Sn3GeSSe7 [Cm], sheet, 2 layers by rVV10 => cleavage energy 0.41 J/m2
Nb3V [#225], neutral Vac(Nb) defect (next to 4 Nb and 4 V), 32-site supercell, μ_V at the V-rich limit by GGA-PBEsol => formation energy 2.88 eV
TlCuBiCl6 [#5], (100) surface plane, 10.4 Å thick by HSE => ionization potential 7.65 eV
Au2Zn3Sn2 [#194], Cd(Au) defect (11-fold site), 1 out of 12 by vdW-DF3-opt2 (remark: doubtful: it includes the strain energy of another functional's geometry) => substitution energy 1.02 eV
Sr3Pt4Ge2 [#12] by r2SCAN+D3(BJ) => formation energy -0.89 eV/atom
AgAu3Sn2S4Te2 [#1] by B3PW91 (remark: doubtful: it includes the strain energy of another functional's geometry) => energy of mixing from Ag2SnS2Te and Au2SnS2Te in the Cmc21 structure 41.96 meV/atom
Fe5PtPdNi3 [Amm2], (010) surface, 7.2 Å film by r²SCAN => work function 4.63 eV
PbSnSe2 [#160] by HISS => calculated band gap 0.70 eV
SnPtS2Te2 [Pm] by rVV10 (remark: doubtful: it relaxed to a cell whose proportions differ from the given one's by over 8%) => formation energy -0.30 eV/atom
Pd4Au4Ag [I4/mmm] by rev-vdW-DF2 => density of states within about 0.2 eV of the Fermi level 0.641 states/eV per atom
HfCu4Zn4 [#139], (100) surface plane, 16.8 Å thick by HSE => density of states within about 0.2 eV of the Fermi level 0.269 states/eV per atom
Pt2Si3 [#194], Rh(Si) defect (6-fold site), with 16.7% rhodium by LDA => density of states within about 0.4 eV of the Fermi level 0.406 states/eV per atom
BaO3 [#41] by MN15-L => calculated band gap 2.80 eV
Sc2Zr2O7 [C2/m], (110) surface, 10.6 Å film by HSE => mean distance to the nearest neighbour 1.989 Å, distance between the film's outermost nuclei 9.760 Å, shortest distance between two atoms 1.951 Å
In3GaSb4 [Pmm2], neutral Sb interstitial, 32-atom cell, from the pure elements by HSE (remark: doubtful: it includes the strain energy of another functional's geometry) => formation energy 3.19 eV
Ag5Cu [#38] by r²SCAN => volume 16.4 Å³/atom